[DFT (r2SCAN)] H on O's site in a stack of monoclinic HfO2(001) between TaC(001) electrodes, 1.9 Å from the electrode's outer plane at interface 1, at a site bonded to 2 Hf + 1 Ta, 7.5×10¹³ per cm² (remark: one site in one model; includes another atom's leaving its site): Bader electrons gained by the electrode from the defect = 0.43, shortest bond distance from the H atom, to a neighboring Hf = 1.99 angstrom, Bader charge of the H atom = -0.62 e